DFT results

LaNiIr4 (space group Cmmm); r²SCAN; E_form -0.31 eV per atom
KBaSrBiO5 (space group Cc); r²SCAN; E_form -1.97 eV per atom
Li6CuFe2O10 (space group C2/m); r2SCAN+U; E_form -1.55 eV per atom
K2MnCl5 (space group P4/mmm); r2SCAN+U+rVV10; E_form -1.77 eV per atom